Computed values

At the HISS level, a platinum-on-silicon substitution (Pt_Si) in 4H-silicon carbide (Si_h site, net magnetic moment 3 μB when the charge is -1 and 2 μB when it is -2) (remark: such barriers missed their lab check, and real ones can be far lower) shows an Eb (Marcus), electron capture, q = -1 of 0.14 eV. According to LAK on r²SCAN geometries, an O atom (bonded to 2 In, 1 Ga and 1 Zn; to 1 In, 1 Ga and 1 Zn without the defect; 3.76 Å from the defect) at interstitial H (charge +1; as a hydroxyl; nearest metals Ga at 2.5 Å, In at 2.7 Å, In at 2.7 Å, In at 2.8 Å and Zn at 3.1 Å) in amorphous InGaZnO4 of low density (5.53 g/cm³) (remark: such values missed their lab check; a learned potential made the glass) has a nuclear quadrupole coupling constant C_Q of ¹⁷O of 4.17 MHz. At the RPBE//rev-vdW-DF2 level, the dissociation step Al(L)I* → Al(L)* + I* (L = N,N'-dimethylacetamidinate) on the Al/Co-terminated CoAl(110) slab (Me-amd: N,N'-dimethylacetamidinate) (remark: a bond is so stretched that an adsorbate may be little more than its pieces) shows an Ea from the adsorbed reactant of 0.13 eV. At the r²SCAN+rVV10 level, Cr-doped wurtzite AlN with Cr on 16.7% of cation sites (cell and ions relaxed to zero stress, one Al₄₀Cr₈N₄₈ SQS cell, single ferroelectric domain) (remark: the gap is narrow, which makes responses unsure) shows a clamped-ion e33 of -0.48 C m⁻², an internal-strain contribution to the piezoelectric constant e33 of 2.13 C m⁻² and a clamped-ion elastic modulus C33 of 435 GPa. At the ωB97M-V//ωB97X-D3(BJ) level, the gas-phase dissociation ZrCl(OEt)⁻ → ZrCl + OEt⁻ (remark: not checked against measurements; a ground state's spin is unsure) shows a reaction energy for dissociation at 0 K of 4.74 eV. At the PBEsol on HSE06 geometries level, La on Hf's site next to interstitial H in monoclinic HfO2 [P21/c] (charge -1, spin 1/2, about C1 symmetry, nucleus: La with 7 O at 2.24 to 2.48 Å and 1 H at 2.83 Å, part of the defect, 3.51 Å from the atom with the most spin) (remark: hardly checked against measurements for such a metal; this charge is never the stable one; the isotropic part lacks core polarization) shows an A_iso(¹³⁹La) of -2.31 MHz and an anisotropic ¹³⁹La hyperfine coupling constant b (A∥ = a + 2b) of 1.07 MHz. At the PBE0-D3(BJ)/SMD//B3LYP-D4 level, the aqueous reaction HF + GeF3(OSiH3) → SiH3(OH) + GeF4 (undissociated molecules at 1 mol/L in pure water, no explicit solvent) (remark: checked against only a few measurements; the continuum hydrates HF too weakly) shows a change in Gibbs energy on reaction at 25 °C of -2.0 kJ/mol. At the PBEsol + Landauer transport level, Mn at the Σ13 (510)[001] symmetric tilt grain boundary in fcc Cu (substituting for Cu, 1.02 solute atoms per nm²) (remark: the same calculation in r2SCAN missed its lab check on pure metals' clean boundaries; the functionals differ widely on the added resistance; what a magnetic solute adds depends strongly on the functional; may not be converged) shows a spin-up resistance-area product of 0.234 fΩ m² and a RA_↓ of 0.335 fΩ m². According to DFT (r2SCAN), an added hydrogen atom in amorphous Ta₂N (single-cell value, topmost saddle of the optimal percolation path, neighbors Ta (1.80 Å), Ta (1.89 Å), Ta (1.94 Å)) (remark: a learned potential made the glass) has a H Bader charge of -0.63 e, an approximate partial volume of H of 1.5 Å³ and a largest displacement of any host atom (here Ta) of 0.15 Å. According to harmonic transition-state theory on RPBE//rev-vdW-DF2, the *MoO((CH₃)₃CN) → *Mo((CH₃)₃CN) + *O step on molybdenum (110) (remark: a bond is so stretched that an adsorbate may be little more than its pieces; a ligand is bound by another atom than usual; the saddle has no imaginary mode on a rigid slab; the barrier may be too low, as DFT didn't follow the whole path; an earlier saddle may be higher) has a log10 of the reverse rate coefficient in s⁻¹ per surface site at 300 °C, for unit coverages of the reacting species of 7.8. At the ωB97M(2) with measured sublimation enthalpies and rev-vdW-DF2's formation energy of the solid level, the reaction RhH(PF3)4(g) + SiH3N(CH3)2(g) → RhSi(s) + 4 PF3(g) + CH3NCH2(g) + 5/2 H2(g) (remark: the same calculation in ωB97M-V missed its lab check) shows a ΔH(298 K) of reaction of 1.75 eV. At the harmonic transition-state theory on rev-vdW-DF2 level, the reaction CCHO* → HCO* + C* on Ir(111) (remark: this method missed its lab check on barriers) shows a log10(k1/s⁻¹), forward step, T = 200 °C of 4.9, a log10(k1/s⁻¹), forward step, T = 300 °C of 6.1, a log10(k1/s⁻¹), forward step, T = 400 °C of 6.9 and a log10 of the reverse rate coefficient in s⁻¹ per surface site at 300 °C, for unit coverages of the reacting species of 6.0. According to harmonic transition-state theory on RPBE//rev-vdW-DF2, the fragmentation of adsorbed SiHCH₃ into CH₃ and SiH adspecies on Si-terminated NbSi₂(101̄2) has a log10(k1/s⁻¹), forward step, T = 200 °C of 0.4, a log10(k1/s⁻¹), forward step, T = 300 °C of 2.6, a log10(k1/s⁻¹), forward step, T = 400 °C of 4.1 and a log10 of the reverse rate coefficient in s⁻¹ per surface site at 300 °C, for unit coverages of the reacting species of 2.8. At the PBE0-D3(BJ) level, the gas-phase reaction WO2(OEt)2 → WO2(OEt) + OEt shows a r(W-O), leaving ligand, reactant geometry of 1.856 Å, a cumulative Wiberg-Mayer bond order of the leaving ligand to the remaining fragment of 0.91, a relaxed bond stiffness (inverse compliance) of the bond being cleaved of 446 N/m, a Σq_Bader over the atoms of the leaving ligand, reactant state of -0.52 e and a vertical electronic dissociation energy (unrelaxed fragments) of 469 kJ/mol. According to PBE0-D3(BJ)//ωB97X-D3(BJ), gaseous TaCl4(dmae) (name: tetrachloro(2-dimethylaminoethoxo)tantalum) (remark: not checked against measurements) has a first vertical ionization energy of 9.81 eV, an AIE of 9.17 eV, a vertical first electron affinity of 1.51 eV, an EA_adiab of 1.82 eV and a negative-ion vertical detachment energy of 2.10 eV. According to scalar-relativistic r²SCAN, an isolated Pd⁰–Pb⁰ atom pair (lowest state found, a positive value means Pb is the positive end of the dipole) has a dipole moment at a separation of 1.5 Å of 0.96 D, a dipole moment at a separation of 1.6 Å of 0.67 D, a dipole moment at a separation of 1.8 Å of 0.83 D, a dipole moment at a separation of 2 Å of 0.91 D, a dipole moment at a separation of 2.2 Å of 1.14 D and a dipole moment at a separation of 2.4 Å of 1.44 D. According to DFT (r2SCAN), Bi₃Rh [Pnma] (r2SCAN-optimized geometry with lattice parameters b < a < c) (remark: without dispersion, so weakly bound layers or chains may lie too far apart) has a G/A (ballistic) across (111) of 0.388 ×10¹⁵ S/m². At the B2GP-PLYP-D3(BJ)//ωB97X-D3(BJ) level, the gas-phase dissociative electron attachment e⁻ + Ru(CO)4(NCMe) → Ru(CO)3(NCMe)⁻ + CO (NCMe: acetonitrile) (remark: not checked against measurements) shows a thermodynamic threshold (T = 0 K) of 0.32 eV. According to r²SCAN+rVV10, the band of the symmetric N-H stretch of weakly hydrogen-bonded NH2 bonded to Hf and Si (one mode per cell) at the reacting site before the step N-HfCl3* + NH3 → N-HfCl2(NH2)* + HCl (earlier: HfCl4 binds at N-H and loses Cl as HCl) on β-Si3N4(0001) with 6.0 NH2 and 6.0 NH per nm² (1.5 nm² cell) (remark: such values missed their lab check in r2SCAN+rVV10; rough for a hydrogen-bonded group) has a ν_anh (Morse estimate) of 3295 cm⁻¹. According to RPBE, the lanthanum self-interstitial (Laᵢ) in LaSi₂ (lanthanum disilicide) [I4₁/amd] (remark: the same calculation in r2SCAN missed its lab check on diffusion in compounds; its lowest form is La on Si's site plus Si interstitial; a lower path may exist) has an ETS for migration along [001], with the unreconstructed defect as the energy zero of 0.49 eV. At the HSE06 on r²SCAN geometries (VASP) level, Al_Ge at the (111) intrinsic stacking fault in Ge (germanium) [Fd3̄m] (q = 0, including its carrier, as in heavily doped material) (remark: not checked against measurements; the cell has little or no gap) shows a segregation energy at the site closest to the fault plane (negative = bound) of -0.058 eV. According to r²SCAN ΔSCF on r²SCAN+rVV10 geometries, a surface Ti atom (bonded to 3 O, and to O of the adsorbate; 0.7 Å above the adsorbate-free surface's top heavy atom) beside reacted N2O (split into N2 (with no bond to the surface) and O (on Ti)) on TiN(111) slab capped by a complete O plane in place of the next N plane, with one O–H bond per three capping O atoms (surface coverage 1.08 nm⁻²) (remark: its lab check passed, but had no case like this; an idealized termination; its calibration, in a metal, may not carry over; other products may be lower) has a Ti 2p3/2 binding energy (referenced to the Fermi level, calibrated to one measured line) of 455.56 eV. At the rev-vdW-DF2 level, CH₃/C54-TiSi₂(131) (Si/Ti-terminated, axis convention a < b < c) shows a zero-point energy change on adsorption (ΔZPE) of 0.15 eV, a net Bader charge of the adsorbate of -0.68 e, a work-function difference between the surface with and without the adsorbate, one adsorbate per 1.11 nm² of -0.20 eV and a highest unscaled harmonic adsorbate frequency ω_max of 3024 cm⁻¹. According to B2GP-PLYP-D3(BJ)//ωB97X-D3(BJ), the gas-phase dissociative electron attachment e⁻ + SiCl3(OMe) → SiCl2(OMe) + Cl⁻ (remark: not checked against measurements) has a thermodynamic threshold (T = 0 K) of 1.24 eV.